According to optB88-vdW, ZrSi (Cmmm) has a density of states within about 0.2 eV of the Fermi level of 0.474 states/eV per atom and a mean Fermi velocity of 4.394 10⁵ m/s.